The reaction [C6H6N]* + CoCp2 → C5H5* + [C6H6N]Co(C5H5) (CoCp2 = bis(cyclopentadienyl)cobalt) at a full inhibitor layer of aniline (bound by aniline → C6H6N* + ½ H2; 5.4 per nm²), less one molecule per cell, on clean Cu(111) surface (surface cell area 1.48 nm², p = 10 Pa) was studied in transition-state theory on optB88-vdW//r²SCAN+rVV10 (remark: not checked against measurements; a lower path may exist; an inhibitor lifts off the surface, over an unknown barrier; from a constrained structure, not a true saddle; with estimated vibrations), where its log10 of the first-order rate constant for reaction of the adsorbed species, in s⁻¹, at 250 °C equals -29.3. Mn_i in 4H-CSi (4H, q = +1) was studied in r²SCAN, where its Mn–Si distance to the 3 nearest Si neighbors equals 2.10 Å, its radial force constant kr between Mn and each of its 3 nearest Si neighbours equals 13.9 eV/Å², its Mn–C distance to the 3 nearest C neighbors equals 2.15 Å, its radial force constant kr between Mn and each of its 3 nearest C neighbours equals 7.6 eV/Å², its manganese–carbon separation for the 4th to 6th closest neighbouring carbon atoms equals 2.22 Å and its bond-stretching force constant k between Mn and its 4th through 6th closest C atoms equals 4.7 eV/Å². Li-Y co-doped wurtzite ZnO with 4.17% Li and 4.17% Y on the cation sites (fully relaxed, single Zn44Li2Y2O48 SQS) was studied in HSE06 (remark: not checked against measurements), where its vL along c at constant D equals 6.18 km s⁻¹. Within DD-PBE0, an O vacancy in amorphous In-Ga-Zn oxide (In:Ga:Zn = 3:2:1) (174-atom sample no. 1, Fermi level at the conduction band minimum, against ½O2) (remark: a learned potential made the glass; not checked against measurements) is found to have a minimum formation energy among the sites for charge +2 of 2.78 eV and a minimum formation energy among the sites for charge 0 of 2.37 eV. the aqueous cleavage of the Si-H bond of Si(SiH3)F2-H (a cluster model of silicon) by OH⁻ (3 further explicit waters, etchant at 1 mol/L, associative path) was studied in LC-ωPBE-D3(BJ)/SMD//B3LYP-D4 (remark: this method missed its lab check), where its ΔG‡ at 25 °C (maximum rise in G from the reactants or any prior minimum) equals 79.3 kJ/mol and its log10 of the per-bond transition state theory rate in s⁻¹ at 25 °C in 1 M etchant equals -1.1. Within r²SCAN+rVV10, an Sn adatom on suspended graphene with a double vacancy in which 4 of the edge carbons are substituted by N (in its adsorbed configuration) (remark: this method missed its lab check) is found to have a vertical distance from the sheet midplane of 1.26 Å. Within r²SCAN+rVV10//PBE0-D3(BJ), the gas-phase reaction Mo(acac)3 → Mo(acac)2(CH3) + CH3C(O)CHCO (acac: acetylacetonate) (remark: not checked against measurements) is found to have a reaction enthalpy at 298 K of 315.1 kJ/mol. Within transition-state theory on ωB97M-V//r²SCAN+rVV10, the reaction C6H5S* + H2O → PhSH + OH* at a full inhibitor layer of benzenethiol (bound by PhSH + OH* → C6H5S* + H2O; 4.2 per nm²) on OH-terminated amorphous HfO2 (6.7 OH nm⁻²) (surface cell area 1.19 nm², p = 10 Pa) (remark: r2SCAN+rVV10 missed its lab check on layers' densities and losses; one patch of a glass that a learned potential made; with estimated vibrations) is found to have a −kB d ln k_des/d(1/T) of the gaseous product at 250 °C of 0.76 eV and a log10 k_des (k_des in s⁻¹) for the gaseous product at 250 °C of 9.6. Al(C2H5)Cl on the mixed aluminum/scandium-terminated Al3Sc (111) surface was studied in RPBE//rev-vdW-DF2 (remark: the same calculation in rev-vdW-DF2 missed its lab check), where its E_f (vs. Al(s), CH4(g), HCl(g), H2(g)) equals -0.16 eV. A nearest-neighbor C_N–P_Si pair in N2OSi2 [Cmc21] (defect charge of 0) was studied in r²SCAN, where its Bader charge of one N atom 3.1 Å from the defect center equals -2.31 e, its Bader charge of one O atom 3.2 Å from the defect center equals -1.64 e, its Bader charge of one Si atom 3.4 Å from the defect center equals 3.12 e, its average net Bader charge of 2 nitrogen atoms at a distance of 3.6 Å from the defect centre equals -2.31 e and its average net Bader charge of 2 silicon atoms at a distance of 3.6 Å from the defect centre equals 3.13 e. Mo(111) slab with an OH adsorbate layer (lateral cell area: 1.2 nm²) was studied in RPBE//rev-vdW-DF2 (remark: the surface itself rearranges; at best metastable in rev-vdW-DF2), where its mean energy of formation per adsorbate from H2O(g) and H2(g) at 14.1 per nm² equals -0.56 eV. Br-substituted anatase TiO2(101), with 5.2 O/nm² of the initially bare surface replaced by 2 Br per O (A = 1.16 nm² per surface cell) was studied in HSE06//r²SCAN+rVV10 (remark: a rebuilt layer, which a real surface needn't reach), where its E_vac(modified) − E_vac(unmodified), each relative to the potential deep in the slab equals 1.32 eV. SiO* dissociation to O* and Si* on NiSi(111) with mixed Ni/Si termination was studied in rev-vdW-DF2 (remark: this method missed its lab check), where its activation energy from the adsorbed reactant equals 1.08 eV and its ETS − E(gas-phase reactant) equals -2.04 eV. Within ωB97M-V//ωB97X-D3(BJ), the gas-phase dissociative electron attachment e⁻ + FeCl(CO)3 → FeCl(CO)2⁻ + CO (remark: not checked against measurements; the double hybrid and the other functionals disagree; a ground state's spin is unsure; spin-contaminated) is found to have a 0 K thermochemical threshold energy of -1.31 eV. Within HSE06, the I adatom defect in free-standing monolayer MoS2 (2H phase) (remark: not checked against measurements) is found to have a binding energy of the free neutral atom to the sheet (positive if bound) of 0.25 eV. A neutral Te atom on Si's site in H-covered Si(001)-2×1 (2.36 nm² cell) was studied in HSE06-D3(BJ)//r²SCAN+rVV10 (remark: r2SCAN+rVV10 missed its lab check; its electronic state is in doubt), where its segregation energy from the ninth to the fourth atomic layer (under a dimer row), negative if favourable equals 0.18 eV and its segregation energy from the ninth atomic layer to the top atomic layer, with that site's H gone to the gas as ½ H2 (negative if favourable) equals -1.52 eV. Within HSE06 (relaxed in HSE06), one added water molecule (whole or as two hydroxyls) in amorphous In-Zn oxide (In:Zn = 1:3) (at a site beside a void where it rests at charge 0 as two hydroxyls, with O bonded to Zn at 2.00 Å, Zn at 2.20 Å, In at 2.30 Å, and O bonded to Zn at 2.04 Å, Zn at 2.15 Å, Zn at 2.19 Å) (remark: a learned potential made the glass; not checked against measurements, and a related check on crystals missed; one site in one model; includes a lasting rearrangement of the glass) is found to have an energy of two hydroxyls relative to the intact molecule of -0.09 eV. the gas-phase reaction HfCp(OMe)3 → HfCp(OMe)2 + OMe was studied in a collision-limit estimate on ωB97M-V//PBE0-D3(BJ) (remark: not checked against measurements), where its log10 k∞ (s⁻¹), upper bound, 200 °C equals -32.0, its log10 k∞ (s⁻¹), upper bound, 300 °C equals -23.0 and its log10 k∞ (s⁻¹), upper bound, 400 °C equals -16.7. An O atom (neighbours In at 2.08 Å (which has 4 O), In at 2.09 Å (5 O), In at 2.63 Å (6 O); 3.28 Å from the defect) at an O vacancy (charge 0; the missing O was bonded to 3 In and 1 Ga; nearest metals In at 1.9 Å, In at 2.2 Å, In at 2.5 Å, Ga at 3.1 Å and Ga at 3.5 Å) in amorphous oxide of In and Ga in the atomic ratio 3:1 was studied in LAK with a full core hole on r²SCAN geometries (remark: such values missed their lab check; a learned potential made the glass; it may ionize in a larger cell; includes a lasting rearrangement of the glass), where its defect-induced shift of the same atom's O K-edge onset equals -0.92 eV and its shift in the center of gravity of the O K-edge absorption relative to the same atom without the defect equals 0.14 eV. Within optB88-vdW//rev-vdW-DF2, Al3Ta (213) [I4/mmm] (outer planes as cut: Al/Al/Al/Ta at depths of 0.0/0.4/0.7/1.1 Å, axes: 3.8 × 3.8 × 8.6 Å) (remark: not checked against measurements) is found to have an E_vac − EF of 4.47 eV. When Al3Ta (phase not stated) is measured, the work function is 3 eV (1500 K, approximate). Within LDA, anatase TiO2 with 1 Ce for Ti in 16 formula units (stress-free, space group C2, the ideal anatase cell's axes a ≤ b) (remark: not checked against measurements; includes local shifts around the defects) is found to have an average Ti polar off-centering along a of 0.001 Å, a mean polar off-centring of titanium along the b axis of 0.001 Å, an average polar displacement of Ti along c of 0.000 Å and an ionic contribution to the polarization based on formal charges of 0.2 μC/cm². Within ωB97M-V/SMD//B3LYP-D4, the second transition state in the aqueous cleavage of the Ti-N bond of Ti(OH)3-NH2 (a cluster model of the oxidised surface of a nitride of Ti) by H3PO4 (3 further explicit waters, etchant at 1 mol/L, a path on which the metal first binds the new group; at this point: Ti-O forms) is found to have a WBI of the Ti–N bond to the leaving group of 0.40, an IAO charge on the central Ti atom of 1.51 e, a leaving N atom charge (IAO) of -0.78 e and a WBI(Ti–O, forming) of 0.07. Ge on P's site in zinc-blende GaP [F-43m] (charge -1, no free-carrier scattering, 1e20 defects/cm³) was studied in PBEsol (partly with r²SCAN force constants) + T-matrix and Boltzmann transport (remark: the same calculation in r2SCAN missed its lab check on dopants that give free carriers), where its phonon thermal conductivity at room temperature with the defect's mass mismatch but unchanged force constants equals 68.1 W/m·K. The reaction C5H7O2* + H* → Hacac at a full inhibitor layer of acetylacetone (enol) (bound by Hacac + NH2* → C5H7O2* + NH3; 3.4 per nm²) on amorphous Si3N4 with 4.3 NH2 and 4.3 NH per nm² (1.16 nm² cell) was studied in rev-vdW-DF2//r²SCAN+rVV10 (remark: r2SCAN+rVV10 missed its lab check on layers' densities and losses; its edge-sharing tetrahedra may be unusually reactive; one patch of a glass that a learned potential made; the product isn't quite the equation's; the slab has a lower form), where its ΔE_rxn to the separated products equals 3.38 eV. the gas-phase ion-pair formation e⁻ + NbO2F → NbOF⁺ + O⁻ + e⁻ was studied in PBE0-D3(BJ)//ωB97X-D3(BJ) (remark: not checked against measurements), where its 0 K thermochemical threshold energy equals 13.26 eV. Within binary-encounter-Bethe (BEB) theory on Hartree-Fock orbitals with an ωB97M-V threshold, gaseous Ru(NH2)3 (name: triamidoruthenium) (remark: not checked against measurements; Hartree-Fock's electronic state may differ from DFT's) is found to have a σ_ion (total, electron impact, 10 eV) of 0.208 Å², a σ_ion (total, electron impact, 12 eV) of 0.903 Å², a σ_ion (total, electron impact, 15 eV) of 2.38 Å², a σ_ion (total, electron impact, 20 eV) of 5.12 Å², a σ_ion (total, electron impact, 30 eV) of 9.01 Å² and a σ_ion (total, electron impact, 50 eV) of 12.3 Å². the gas-phase reaction GeMe3(OSiH3) → GeMe3 + OSiH3 was studied in ωB97M-V//PBE0-D3(BJ) (remark: not checked against measurements), where its bond-breaking enthalpy at 298 K equals 464.3 kJ/mol, its ΔG_rxn at 298 K and 1 bar equals 417 kJ/mol, its ΔG_rxn at 500 K and 1 bar equals 382 kJ/mol and its ΔG_rxn at 700 K and 1 bar equals 348 kJ/mol. the gas-phase reaction SiCl(OiPr)3 → SiCl(OiPr)2 + OiPr was studied in PBE0-D3(BJ) (remark: not checked against measurements), where its bond-breaking enthalpy at 298 K equals 491.6 kJ/mol and its molar reaction entropy Δ_rS_m at 298 K and 1 bar equals 211 J/(mol K). A surface Ti atom (bonded to 8 Si, and to Cl of the adsorbate; level with the adsorbate-free surface's top heavy atom; one of 2 alike) beside reacted TiCl4 (split into Cl3Ti (on Si and Ti) and Cl (on Ti)) on TiSi2(001) (Strukturbericht C54, clean surface) (adsorbed at an areal density of 0.64/nm²) was studied in r²SCAN ΔSCF on r²SCAN+rVV10 geometries (remark: its lab check passed, but had no case like this; the thin slab distorts; the surface is metastable, as it has a lower form; its calibration, in a metal, may not carry over; other products may be lower), where its Ti 2p3/2 BE (vs. EF, one-point calibration to experiment) equals 454.08 eV. the surface reaction AlCl2_ads → AlCl_ads + Cl_ads on CoAl(110), Al/Co termination was studied in optB88-vdW//rev-vdW-DF2 (remark: the same calculation in rev-vdW-DF2 missed its lab check), where its activation energy from the adsorbed reactant equals 0.21 eV. An In atom (bonded to 5 O at 2.04 to 2.20 Å) in non-crystalline In–Ga–Zn oxide with [In]:[Ga]:[Zn] = 1:3:2 (melt-quench model no. 2, without defects) was studied in HSE06 on r²SCAN geometries (remark: such values missed their lab check, which had only other elements; a learned potential made the glass), where its indium-115 quadrupolar coupling C_Q equals -239 MHz. gaseous InMe2(OH2)⁻ (singlet, in loosely held pieces, anion of: aquadimethylindium) was studied in ωB97X-D3(BJ), where its zero-point energy equals 2.466 eV.